Simulation summary

PbF2 (Fm-3m, #225); PBEsol; lowest zone-center optical phonon frequency (negative if imaginary) 113.5 cm^-1; average ε∞ 3.401; directionally averaged long-wavelength refractive index 1.844; ne − no 0.000 [experiment: electronic permittivity = 2.9 (fluorite, approximate value), refractive index = 1.731 (β, high-frequency electronic limit, n infinity)]
NiSc (Pm-3m), -3% biaxial strain in the (001) plane; PBEsol; lowest zone-center optical phonon frequency (negative if imaginary) 210.8 cm^-1
ZnSiN2 (P-6m2); LDA; lowest zone-center optical phonon frequency (negative if imaginary) -356.3 cm^-1
Zn8Se7Te (R3m, #160); PET-OMat-S (machine-learned potential); lowest zone-center optical phonon frequency (negative if imaginary) 23.98 cm^-1
NiPtFe6 (P4/mmm, #123); PBEsol; lowest zone-center optical phonon frequency (negative if imaginary) 127.5 cm^-1
BaGaGeH (P3m1), +4.5% biaxial strain in the (11-20) plane, other dimensions held; r2SCAN; lowest zone-center optical phonon frequency (negative if imaginary) 81.72 cm^-1
zinc-blende SiGe, [110], [001] shear strain component = +3.6%; PBE; lowest zone-center optical phonon frequency (negative if imaginary) 392.1 cm^-1
NbZrN2 (P4/mmm, #123), (110)-plane biaxial strain: -3.6%; r2SCAN; lowest zone-center optical phonon frequency (negative if imaginary) 115.4 cm^-1